With DFT-PBEsol, we obtain for Sr substituting for Yb in YbVO4 (I41/amd) (1 in 6) a lattice constant a of 7.077 Å, a lattice parameter c of 6.221 Å, an average nearest-neighbor distance at the 8-coordinate dopant site of 2.458 Å and a per-atom volume change ΔV/V0 of 3.200 %. Calculations on a S_O center in orthorhombic FrHO (Cmc2₁, #36) (25% S) with DFT-HSE06 yield a lattice constant a of 4.775 Å, a cell length b of 11.67 Å, a lattice parameter c of 5.135 Å, a ⟨dNN⟩ at the dopant site of 2.198 Å and a per-atom volume change ΔV/V0 of 13.49 %. With DFT-r2SCAN, we obtain for hexagonal Sr₆RhSb₂ (P-62m, #189) a lattice constant a of 8.778 Å, a lattice parameter c of 4.725 Å, a ρ of 4.593 g/cm3, an average nearest-neighbor distance of 3.351 Å and a min. internuclear distance of 3.179 Å. With DFT-r2SCAN, we obtain for a Hg_Al center in chalcopyrite AgAlTe₂ (1 in 8) a lattice constant a of 6.345 Å, a lattice parameter c of 12.34 Å, an average nearest-neighbor distance at the 4-coordinate dopant site of 2.814 Å and a per-atom volume change ΔV/V0 of 0.988 %. With DFT-HSE06, we obtain for S substituting for Po in FrLiZnPo2 (I-4m2) (1 in 10) a lattice constant a of 4.584 Å, a lattice parameter c of 16.21 Å, an average nearest-neighbor distance at the 4-coordinate dopant site of 2.421 Å and a per-atom volume change ΔV/V0 of -2.506 %. With DFT-r2SCAN, we obtain for a Mo_Ti center in orthorhombic TiPdSi (Pnma, #62) (12.5% Mo) a lattice constant a of 6.317 Å, a cell length b of 3.768 Å, a lattice parameter c of 7.373 Å, an average nearest-neighbor distance at the 15-coordinate dopant site of 2.930 Å and a per-atom volume change ΔV/V0 of -0.472 %. With DFT-r2SCAN, we obtain for an Au_Co center (next to 6 Co, 2 Ni and 4 Pd) in orthorhombic Co₃PdNi₄ (Pmm2, #25) (1 in 12) a lattice constant a of 2.534 Å, a cell length b of 3.521 Å, a lattice parameter c of 10.29 Å, an average nearest-neighbor distance at the 12-coordinate dopant site of 2.648 Å and a per-atom volume change ΔV/V0 of 2.251 %. With DFT-r2SCAN, we obtain for triclinic Nb₃S₅ (P1, #1) a lattice constant a of 5.837 Å, a cell length b of 7.149 Å and a lattice parameter c of 7.918 Å.